DFT results

CoSi (space group P2₁3, no. 198), He trapped at a vacancy of Co, He next to 7 Si and 6 Co by r²SCAN (remark: not checked against measurements) -> binding energy of interstitial He to the vacancy (positive if they attract, without zero-point energy) 3.82 eV, binding energy of interstitial He to the vacancy (positive if they attract, with zero-point energy) 3.80 eV
Hf (space group P6₃/mmc, no. 194), B interstitial, most stable site, B next to 6 Hf, B taken from α-rhombohedral B by r2SCAN+rVV10 on rescaled r2SCAN geometries (remark: the same calculation in r2SCAN missed its lab check on heats of solution) -> solution energy (without zero-point energy) -0.63 eV
C at the Σ3 (112)[1-10] symmetric tilt grain boundary in bcc Ta, one solute atom per 0.80 nm² by r²SCAN (remark: not checked against measurements; the host has moments that may be an artifact) -> free-surface segregation energy from an interstitial site in bulk Ta (negative if bound) (solute left where the cleavage finds it) -0.03 eV
clean NiSi(010) (Pnma setting, b the shortest axis), Ta atom (bonded to 4 N) of intact adsorbed Ta(NtBu)(NEt2)3, coverage 0.44 per nm² by PBEsol ΔSCF on r2SCAN+rVV10 geometries (remark: its lab check passed, but had no case like this; the thin slab distorts; the surface is metastable, as it has a lower form; its calibration, in a metal, may not carry over; less sure for a transition metal in a compound) -> core-level Ta 4f7/2 binding energy (from the Fermi level, calibrated to one measured line) 24.04 eV
α-Al₂O₃ (space group R3̄c, no. 167), complex of Zr substituting for Al and the H interstitial, charge +1, spin 1/2, about C1 symmetry, nucleus: Zr with 1 H at 1.93 Å and 6 O at 1.99 to 2.14 Å, part of the defect, 1.93 Å from the atom with the most spin by HSE (remark: this charge is never the stable one) -> quadrupole coupling eQVzz/h of ⁹¹Zr -4.57 MHz, field-gradient asymmetry η 0.28, net spin on the atom (in its Voronoi cell) 0.111 electrons, net s spin on the atom (in its PAW sphere) 0.018 electrons, net p spin on the atom (in its PAW sphere) 0.010 electrons, net d spin on the atom (in its PAW sphere) 0.101 electrons
t-HfO₂, Ni substituting for Hf by HSE -> distance from the Ni atom to its nearest neighbour, O (charge +3) 1.81 Å, displacement of the Ni atom from the lattice site (charge +3) 0.40 Å, distance from the Ni atom to its nearest neighbour, O (charge -1) 1.91 Å, displacement of the Ni atom from the lattice site (charge -1) 0.00 Å, distance from the Ni atom to its nearest neighbour, O (charge -2) 2.03 Å, displacement of the Ni atom from the lattice site (charge -2) 0.27 Å
GeTe (space group R3m, no. 160), polar rhombohedral structure, in compression along [10-10], other stresses relaxed by r²SCAN (remark: past the first instability in r2SCAN) -> distance between the Ge-Te neighbours that the load stretches most (at 20% compressive strain) 3.954 Å, distance between the Ge-Te neighbours that the load stretches most (at 21% compressive strain) 3.917 Å, distance between the Ge-Te neighbours that the load stretches most (at 21.7% compressive strain) 3.903 Å, distance between the Ge-Te neighbours that the load stretches most (at 22% compressive strain) 3.870 Å, distance between the Ge-Te neighbours that the load stretches most (at 22.5% compressive strain) 3.821 Å, distance between the Ge-Te neighbours that the load stretches most (at 23% compressive strain) 3.782 Å
[Rh(NO₃)(H₂O)₅]2+ in water, octahedral, singlet, ligand bound by 1 O; ligand, in any protonation state: nitrate by ωB97M-V/SMD//B3LYP-D4 with no outer waters -> HOMO energy -11.250 eV, LUMO energy (may be a diffuse state) -0.684 eV, continuum solvation energy -1044.9 kJ/mol, dipole moment (about the center of mass) 17.88 D
amorphous TiSi2O6, reaction Si-O + NH3 → Si-NH2 + H-O of one molecule with one Si-O bond, at one 1.63 Å bond picked as typical, with the attacked Si bonded to 4 O, and the leaving O to 2 Si at an angle of 126° to the bond, with the molecule beside it, before it reacts by r2SCAN+rVV10 (remark: a learned potential made the glass; other bonds change too) -> Bader charge of the attacked Si 3.25 e, Bader charge of the leaving O -1.63 e, Bader charge of the molecule's N -1.26 e, Bader charge of the transferred H 0.46 e
β-Si₃N₄(0001) functionalized with NH₂ at 6.0/nm² and NH at 6.0/nm², those unreacted N-H bonds that were held in place (15 per cell) around the step Ru(dmbd)(CO)3 → Ru(dmbd)(CO)2* + CO (dmbd = 2,3-dimethylbutadiene), 1.5 nm² cell by finite-field PBEsol (remark: not checked against measurements; the product may have lower forms; each bond is taken as a local mode) -> summed infrared intensity of their stretches (after the step, field normal to the surface) 143 km/mol
polar orthorhombic (Pca21) ZrO2 with Ho on 6.25% of the cation sites and compensating vacancies on 1.56% of the O sites, stress-free, one quasi-random Zr30Ho2O63 cell, single domain, axis 1 the long one and 3 along the polarization as counted from fluorite by r²SCAN (remark: not checked against measurements) -> elastic constant C11 338 GPa, elastic constant C22 373 GPa, elastic constant C33 372 GPa, elastic constant C23 125 GPa, elastic constant C13 104 GPa, elastic constant C12 135 GPa
GaSb (space group F4̄3m, no. 216), Te on Sb's site at the Sb core of the 30° Shockley partial, Burgers vector 1/6⟨112⟩, line along ⟨110⟩, glide plane (111), core structure: glide set, with its core atoms paired along the line, one defect per 17.3 Å of line by dielectric-dependent r2SCAN hybrid on r2SCAN geometries (remark: the same calculation in r2SCAN missed its lab check in Si; includes the potential of a charged line, which depends on the cell; an electronic state is unsure) -> binding energy to the dislocation (positive if they attract, Fermi level at mid-gap, charge -1 at the core and +1 in the bulk) 0.45 eV